Simulation summary

Within PBE+D3, an ultrathin sheet of β-gallium monotelluride (3-layer) is found to have an ionisation energy of 4.69 eV. In experiments on GaTe (C2/m), the ionisation energy is 4.95 eV. The (11-20) surface of GaAlP2 (space group P3m1) (7.8 Å film) was studied in GGA-PBE, where its ionisation energy equals 5.70 eV.